Calculated properties

| compound | system | functional | calculated smallest direct gap [eV] |
|---|---|---|---|
| cubic dilithium sulfide | at p = 20 GPa | WC | 5.035 |